First-principles data

| compound | system | method | remark | Em into a neighbouring V_Ta [eV] |
|---|---|---|---|---|
| Ta-site Au in amorphous Ta39Al14N47 | mean over sites | DFT (r2SCAN) | not checked against measurements; a learned potential made the glass; some hops don't start from their lowest state; sites were chosen for an easy hop of the host's atom | 0.62 |
| Ta-site P in amorphous Ta50N32O18 | mean over sites | DFT (r2SCAN) | not checked against measurements; a learned potential made the glass; other atoms move most in some hops; only 2 sites gave a value; sites were chosen for an easy hop of the host's atom | 2.17 |